First-principles data

crystal & space group & system & theory & remark & result & experiment \\
\hline
CdSn3 & I4/mmm & - & rev-vdW-DF2 & - & formation energy 0.0 eV per atom & - \\
Sc2ZnSi2 & P4/mbm & - & MACE-MPA-0 (machine-learned potential) & - & formation energy -0.6 eV per atom & - \\
SrZnInGe2 & Imm2 & - & HSE06 & - & mean density of states in a window of roughly ±0.2 eV centred on EF 0.242 states/eV per atom & - \\
monoclinic Br2 Cl4 Cs2 Zr1 & C2/m, No. 12 & - & HSE06 & - & formation energy -2.1 eV per atom & - \\
cubic Ba2 Ir1 O6 Zn1 & Fm-3m, No. 225 & +2% (001) biaxial strain & PBEsol+SOC & not the ground state & net magnetic moment μ 0.2 μB/atom & - \\
tetragonal Se1 Si1 Y2 & I4_1/amd, No. 141 & - & PBEsol & - & calculated electronic band gap 0.0 eV & - \\
rhombohedral C1 Ge1 & R-3m, No. 166 & -1% (0001) biaxial strain & PBEsol & - & calculated Eg^dir 1.924 eV & - \\
tetragonal Ag1 Ru1 Sc1 Y1 & P4mm, No. 99 & - & LDA & - & mean density of states in a window of roughly ±0.2 eV centred on EF 0.608 states/eV per atom; mean Fermi speed 4.487 10⁵ m/s & - \\
monoclinic In1 Na1 S1 Te1 & Cc, No. 9 & in the NaGaSTe lattice & WC & - & calculated electronic band gap 1.7 eV & - \\
La2ZnPtO6 & R-3 & - & RS-DDH & - & calculated electronic band gap 3.5 eV & - \\
cubic Au1 Ca1 Cu4 & F-43m, No. 216 & - & vdW-DF2 & doubtful: it includes the strain energy of another functional's geometry & formation energy -0.2 eV per atom & - \\
MgTe & F-43m & - & PET-OMat-S (machine-learned potential) & without LO-TO splitting & ω_max(Γ) 224 cm⁻¹ & MgTe (phase not stated): zone-centre TO phonon = 235 cm⁻¹ (300 K, Raman spectroscopy) \\
rhombohedral Bi2 O6 Pb1 Ti1 & R3, No. 146 & - & AM05 & - & mean atomic volume 15 Å^3/atom & - \\
tetragonal Ni6 Sn1 Ta1 & P4/mmm, No. 123 & in the TaPt6Sn lattice & MACE-MPA-0 (machine-learned potential) & - & lowest optical phonon frequency at Γ (imaginary shown as negative) -81.57 cm⁻¹ & - \\
tetragonal Co1 K1 O2 & P4/nmm, No. 129 & -2% (001) biaxial strain & PBEsol & not the ground state & lowest optical phonon frequency at Γ (imaginary shown as negative) -118.8 cm⁻¹ & - \\
monoclinic C1 N2 Nb4 Ta2 & C2, No. 5 & - & PBEsol & without LO-TO splitting & ω_max(Γ) 682 cm⁻¹ & - \\